Calculated properties

ωB97X-D3(BJ) run on the reactant complex of the gas-phase insertion AlH(CH3)2 + GeH2 → Al(GeH3)(CH3)2, singlet finished: Al-H bond length (bond that breaks during the reaction) = 1.58 Å, bond order (Mayer) of the Al–H bond broken on going from reactants to products = 0.96, r_Al–Ge (bond formed during the reaction) = 2.62 Å, Mayer bond order of the Al–Ge bond formed in the reaction = 0.40, r_Ge–H (bond formed during the reaction) = 3.57 Å, Mayer bond order of the Ge–H bond formed in the reaction = 0.00